{"compound": "diamond cubic elemental silicon", "system": "Na substitutional", "method": "DD-RSH-CAM", "nearest-neighbor Na-Si distance (charge state +2) [Å]": 2.75, "distance of the Na atom from the lattice site, charge +2 [Å]": 0.42}